Computed values

When the reaction HCOOH* → HCOO* + H* on Ru(10-15) precovered with 1.2 chd per nm² (1.69 nm² cell, chd: 1,3-cyclohexadiene) is calculated with rev-vdW-DF2 (remark: this method missed its lab check on clean surfaces' barriers; any barrier to entering the layer is left out), the E_a,app (from the gas-phase reactant) is -0.80 eV.